Computed values

Formula	Symmetry	Case	Method	Remark	Result
4H-silicon carbide	P6₃mc	point defect Moᵢ, 4H polytype, charge +1, spin 1/2, about C3v symmetry, nucleus: C with 4 Si at 1.83 to 2.06 Å and 1 Mo at 2.19 Å, 2.19 Å from the atom with the most spin, mean of 3 alike	PBEsol on HSE06 geometries	-	¹³C isotropic hyperfine parameter a_iso 0.32 MHz; dipolar part of the ¹³C hyperfine interaction, (A∥ − A_iso)/2 5.60 MHz; site spin magnetisation (Voronoi-cell integration) 0.067 electrons
diamond (carbon)	-	nearest-neighbor B_C–B_C pair, charge -1, spin 1/2, about D3d symmetry, nucleus: C with 4 C at 1.53 to 1.55 Å, 2.54 Å from the atom with the most spin, mean of 12 alike	HSE06	-	¹³C isotropic hyperfine parameter a_iso -0.07 MHz; dipolar part of the ¹³C hyperfine interaction, (A∥ − A_iso)/2 0.60 MHz; site spin magnetisation (Voronoi-cell integration) 0.002 electrons; integrated p spin density inside the atomic PAW sphere 0.002 electrons
diamond-cubic germanium	-	nearest-neighbor C_Ge–S_Ge pair, at the measured lattice, charge +1, spin 1/2, about C3v symmetry, nucleus: C with 3 Ge at 1.99 to 2.00 Å, part of the defect and with the most spin	DD-PBE0 on HSE06 geometries	-	¹³C isotropic hyperfine parameter a_iso 68.7 MHz; dipolar part of the ¹³C hyperfine interaction, (A∥ − A_iso)/2 46.8 MHz; site spin magnetisation (Voronoi-cell integration) 0.530 electrons
corundum (alumina)	-	nearest-neighbor C_Al–Si_Al pair, charge +1, spin 1/2, about C3 symmetry, nucleus: C with 3 O at 1.39 Å, part of the defect and with the most spin	r2SCAN on HSE06 geometries	in a test radical the isotropic part was over 25% off the all-electron value	¹³C isotropic hyperfine parameter a_iso 439 MHz; dipolar part of the ¹³C hyperfine interaction, (A∥ − A_iso)/2 83.9 MHz
monoclinic hafnium oxide	P2₁/c	nearest-neighbor C_O–La_Hf pair, charge 0, spin 1/2, on the O site with 4 Hf at a mean 2.20 Å, about C1 symmetry, nucleus: C with 1 O at 1.40 Å, 3 Hf at 2.13 to 2.49 Å and 1 La at 2.56 Å, part of the defect and with the most spin	DD-PBE0 on HSE06 geometries	-	¹³C isotropic hyperfine parameter a_iso 36.8 MHz; dipolar part of the ¹³C hyperfine interaction, (A∥ − A_iso)/2 55.1 MHz; site spin magnetisation (Voronoi-cell integration) 0.590 electrons
β-Ga2O3	C2/m	C on O's site next to Ca on Ga's site, charge 0, spin 1/2, on the O site with 3 Ga at a mean 1.91 Å and the Ga site with 6 O at a mean 2.00 Å, about C1 symmetry, nucleus: C with 1 O at 1.42 Å, 2 Ga at 1.95 to 2.06 Å and 1 Ca at 2.58 Å, part of the defect and with the most spin	r2SCAN on HSE06 geometries	in a test radical the isotropic part was over 25% off the all-electron value	¹³C isotropic hyperfine parameter a_iso 163 MHz; dipolar part of the ¹³C hyperfine interaction, (A∥ − A_iso)/2 70.0 MHz
HfZrO4	Pc	C on O's site next to Sr on Hf's site, polar orthorhombic phase, Hf and Zr in alternate (001) planes, charge +1, spin 1/2, on the O site with 2 Hf and 2 Zr at a mean 2.19 Å, about C1 symmetry, nucleus: C with 2 O at 1.38 to 1.39 Å, 1 Zr at 2.28 Å and 2 Hf at 2.36 to 2.75 Å, part of the defect and with the most spin	DD-PBE0 on HSE06 geometries	this charge is never the stable one	¹³C isotropic hyperfine parameter a_iso 69.8 MHz; dipolar part of the ¹³C hyperfine interaction, (A∥ − A_iso)/2 61.9 MHz; site spin magnetisation (Voronoi-cell integration) 0.557 electrons
α-quartz silica	-	nearest-neighbor C_O–Naᵢ pair, charge 0, spin 1/2, about C1 symmetry, nucleus: C with 3 Si at 1.82 to 1.85 Å, part of the defect and with the most spin	HSE06	-	¹³C isotropic hyperfine parameter a_iso 63.0 MHz; dipolar part of the ¹³C hyperfine interaction, (A∥ − A_iso)/2 68.7 MHz; site spin magnetisation (Voronoi-cell integration) 0.820 electrons; atomic s spin population ρs (PAW sphere) 0.022 electrons; integrated p spin density inside the atomic PAW sphere 0.383 electrons
bixbyite In2O3	Ia-3	C on O's site next to Ti on In's site, charge +2, spin 1/2, on the In site with 6 O at a mean 2.19 Å, about C1 symmetry, nucleus: C with 1 O at 1.37 Å, 1 Ti at 1.99 Å and 2 In at 2.40 to 2.46 Å, part of the defect and with the most spin	HSE06	-	¹³C isotropic hyperfine parameter a_iso 41.0 MHz; dipolar part of the ¹³C hyperfine interaction, (A∥ − A_iso)/2 48.3 MHz; site spin magnetisation (Voronoi-cell integration) 0.572 electrons; atomic s spin population ρs (PAW sphere) 0.015 electrons; integrated p spin density inside the atomic PAW sphere 0.267 electrons